First-principles data

Q: What does GGA-PBE give for Sc3InO6 (R-3, No. 148)?
A: The lowest q = 0 optical phonon frequency ν_opt (minus sign if imaginary) is 116.8 cm⁻¹.

Task: estimate the MACE-MPA-0 (machine-learned potential) result for Pb2NbSnO6 (P4/mmm).
Answer: lowest q = 0 optical phonon frequency ν_opt (minus sign if imaginary) -83.15 cm⁻¹

Q: What does PET-OMat-S (machine-learned potential) give for VLi7O6 (R3, No. 146)?
A: The lowest q = 0 optical phonon frequency ν_opt (minus sign if imaginary) is 177.2 cm⁻¹.

Q: What does DFT-LDA give for InGaN2 (P-4m2) (+1.5% uniaxial strain along [001])?
A: The lowest q = 0 optical phonon frequency ν_opt (minus sign if imaginary) is 145.6 cm⁻¹.

Q: What does r2SCAN+rVV10 give for InGaYN3 (P3m1, No. 156)?
A: The lowest q = 0 optical phonon frequency ν_opt (minus sign if imaginary) is 77.63 cm⁻¹.

Q: What does DFT-LDA give for Ga2InSb3 (I-4m2, No. 119)?
A: The lowest q = 0 optical phonon frequency ν_opt (minus sign if imaginary) is 43.45 cm⁻¹.

Q: What does PET-OMat-S (machine-learned potential) give for KYCr2O6 (P4/mmm)?
A: The lowest q = 0 optical phonon frequency ν_opt (minus sign if imaginary) is -96.36 cm⁻¹.

Task: estimate the r²SCAN result for fluorite-type CoSi2 (Fm-3m, No. 225) (under biaxial strain of -4.5% in the (001) plane).
Answer: lowest q = 0 optical phonon frequency ν_opt (minus sign if imaginary) 304.7 cm⁻¹

Task: estimate the r2SCAN+D3(BJ) result for trigonal Te (P3121, No. 152) (under biaxial strain of +3.6% in the (0001) plane).
Answer: lowest q = 0 optical phonon frequency ν_opt (minus sign if imaginary) 84.92 cm⁻¹

Q: What does PBE+D3 give for rhombohedral Sb (R-3m) (-2% biaxial strain in the (0001) plane)?
A: The lowest q = 0 optical phonon frequency ν_opt (minus sign if imaginary) is 113.8 cm⁻¹.

In the lab, unstrained ZnS (cubic, F-43m) shows a refractive index of 2.35 (at 633 nm, bulk). In the lab, unstrained ZnS (zincblende, F-43m) shows an electronic permittivity of 5.105 (polycrystal, CVD multispectral grade, high-frequency limit).
Q: What does GGA-PBEsol give for zincblende ZnS (F-43m, No. 216) (under biaxial strain of +2% in the (001) plane)?
A: The lowest q = 0 optical phonon frequency ν_opt (minus sign if imaginary) is 269.1 cm⁻¹, the average ε∞ is 6.087 and the static refractive index n(0) averaged over directions is 2.467.

Task: estimate the rigid-ion Morse (force field) result for TiSiO4 (F-43m, No. 216) (shear strain of +3.6% between the [110] and [001] directions).
Answer: lowest q = 0 optical phonon frequency ν_opt (minus sign if imaginary) 47.65 cm⁻¹

Q: What does PET-OMat-S (machine-learned potential) give for Cd5Se4Te (I-4m2, No. 119)?
A: The lowest q = 0 optical phonon frequency ν_opt (minus sign if imaginary) is 30.85 cm⁻¹.

Q: What does CHGNet 0.3.0 (machine-learned potential) give for HfCoLa2O6 (Fm-3m, No. 225) (remark: not the ground state)?
A: The lowest q = 0 optical phonon frequency ν_opt (minus sign if imaginary) is -293.8 cm⁻¹.

Task: estimate the SevenNet-l3i5 (machine-learned potential) result for In2Cu3Rh3 (R-3m, No. 166).
Answer: lowest q = 0 optical phonon frequency ν_opt (minus sign if imaginary) 48.35 cm⁻¹

Q: What does PBE+D3(BJ) give for rhombohedral Bi2Se3 (R-3m)?
A: The lowest q = 0 optical phonon frequency ν_opt (minus sign if imaginary) is 43.56 cm⁻¹.

Task: estimate the MACE-MPA-0+D3(BJ) (machine-learned potential) result for A-type Sc2O3.
Answer: lowest q = 0 optical phonon frequency ν_opt (minus sign if imaginary) 186.9 cm⁻¹

Q: What does MACE-MPA-0 (machine-learned potential) give for HfSnO4 (Cmmm, No. 65)?
A: The lowest q = 0 optical phonon frequency ν_opt (minus sign if imaginary) is 109.7 cm⁻¹.

Q: What does PET-OMat-S (machine-learned potential) give for Co2IrTa (P4/mmm, No. 123) (shear strain of +1.12% between the [110] and [001] directions)?
A: The lowest q = 0 optical phonon frequency ν_opt (minus sign if imaginary) is 120.0 cm⁻¹.

Task: estimate the PET-OMat-S (machine-learned potential) result for SnNiAg (I4/mmm, No. 139).
Answer: lowest q = 0 optical phonon frequency ν_opt (minus sign if imaginary) 66.50 cm⁻¹

Q: What does PW91 give for BiTl2Rb (Fm-3m, No. 225)?
A: The lowest q = 0 optical phonon frequency ν_opt (minus sign if imaginary) is 51.01 cm⁻¹.

Task: estimate the PET-MAD-S 1.6 (machine-learned potential) result for MgTe3 (P-421m, No. 113) (under biaxial strain of -2% in the (001) plane).
Answer: lowest q = 0 optical phonon frequency ν_opt (minus sign if imaginary) 19.83 cm⁻¹

Task: estimate the PET-OMAD-S+D3(BJ) (machine-learned potential) result for GaInSeTe (R3m, No. 160) (under biaxial strain of -3% in the (0001) plane).
Answer: lowest q = 0 optical phonon frequency ν_opt (minus sign if imaginary) 34.17 cm⁻¹

Task: estimate the GGA-PBE result for Sc3AlGaN5 (Imm2).
Answer: lowest q = 0 optical phonon frequency ν_opt (minus sign if imaginary) -68.25 cm⁻¹

Q: What does rev-vdW-DF2 give for CdCl2-type NiCl2 (R-3m) (+2% biaxial strain in the (0001) plane)?
A: The lowest q = 0 optical phonon frequency ν_opt (minus sign if imaginary) is 164.8 cm⁻¹.

Task: estimate the GGA-PBEsol result for Sn2CGe (P3m1).
Answer: lowest q = 0 optical phonon frequency ν_opt (minus sign if imaginary) 32.20 cm⁻¹

Experiment gives unstrained AlN (P63mc) an electronic permittivity of 4.6.
Task: estimate the GGA-PBEsol result for wurtzite AlN (P63mc) (+1% biaxial strain in the (0001) plane).
Answer: lowest q = 0 optical phonon frequency ν_opt (minus sign if imaginary) 239.5 cm⁻¹ and average ε∞ 4.589

Task: estimate the GGA-PBE result for Na2CdSi (F-43m).
Answer: lowest q = 0 optical phonon frequency ν_opt (minus sign if imaginary) 125.8 cm⁻¹

Q: What does MACE-MPA-0 (machine-learned potential) give for MoTiN2 (P-3m1, No. 164)?
A: The lowest q = 0 optical phonon frequency ν_opt (minus sign if imaginary) is 168.6 cm⁻¹.

Q: What does MACE-MPA-0 (machine-learned potential) give for LaFe3O6 (P3m1) (remark: not the ground state; doubtful: it relaxed to a cell whose proportions differ from the given one's by over 8%)?
A: The lowest q = 0 optical phonon frequency ν_opt (minus sign if imaginary) is 48.69 cm⁻¹.

Q: What does DFT-LDA give for LaB6 (Pm-3m, No. 221)?
A: The lowest q = 0 optical phonon frequency ν_opt (minus sign if imaginary) is 189.3 cm⁻¹.

Task: estimate the DFT-LDA result for BaAl2ZrO6 (R32).
Answer: lowest q = 0 optical phonon frequency ν_opt (minus sign if imaginary) -239.0 cm⁻¹